Computed values

single Al atom on freestanding 1T-ZrS2 monolayer with one S vacancy in the top S layer
functional: rev-vdW-DF2 on r2SCAN+rVV10 geometries
remark: the same calculation in r2SCAN+rVV10 missed its lab check
lowest-energy-site energy with respect to an adatom on the pristine monolayer: 0.02 eV
saddle-point energy for permeation through the sheet, relative to an adatom on the pristine sheet: 1.73 eV